First-principles data

Q: What does r2SCAN give for an O atom (neighbours Ga at 1.86 Å (which has 4 O), Zn at 2.09 Å (3 O), In at 2.12 Å (6 O), Zn at 2.13 Å (4 O); 3.5 Å from the defect) at an O vacancy (charge 0; the missing O was bonded to 3 In and 1 Zn; nearest metals In at 1.8 Å, Zn at 1.8 Å, In at 2.2 Å, In at 2.9 Å and Zn at 3.7 Å) in a-In–Ga–Zn–O with cation ratio In:Ga:Zn = 1:1:2 (remark: such values missed their lab check; a learned potential made the glass; the sign means little, as η is near 1)?
A: The ¹⁷O quadrupolar coupling constant C_Q is -2.02 MHz and the electric-field-gradient (EFG) asymmetry η is 0.83.

Q: What does HSE06 on r2SCAN geometries give for an O atom (bonded to 1 In and 2 Zn; to 1 In and 3 Zn without the defect; 2.75 Å from the defect) at interstitial H (charge -1; as H on metal; nearest metals Zn at 1.6 Å, In at 1.9 Å, Zn at 2.4 Å, Zn at 2.7 Å and In at 2.8 Å) in amorphous In-Zn-O with In:Zn = 1:1 (remark: such values missed their lab check; a learned potential made the glass; usually not the lowest form at this charge)?
A: The ¹⁷O quadrupolar coupling constant C_Q is -4.09 MHz.

Task: estimate the HSE06 on r2SCAN geometries result for an O atom (bonded to 3 In; 2.92 Å from the defect) at interstitial H (charge +1; as a hydroxyl; nearest metals Ga at 2.5 Å, In at 2.7 Å, In at 2.8 Å, Ga at 3.1 Å and In at 3.1 Å) in am-InGaZnO4 (remark: such values missed their lab check; a learned potential made the glass).
Answer: ¹⁷O quadrupolar coupling constant C_Q 5.66 MHz

Task: estimate the LAK on r2SCAN geometries result for an O atom (bonded to 1 In and 2 Ga; 3.96 Å from the defect) at interstitial H (charge -1; as H on metal; nearest metals In at 1.7 Å, In at 3.1 Å, In at 3.2 Å, Ga at 3.4 Å and Ga at 3.5 Å) in a-In–Ga–Zn–O with cation ratio In:Ga:Zn = 2:2:1 (remark: such values missed their lab check; a learned potential made the glass; usually not the lowest form at this charge; includes a lasting rearrangement of the glass; the sign means little, as η is near 1).
Answer: ¹⁷O quadrupolar coupling constant C_Q -3.96 MHz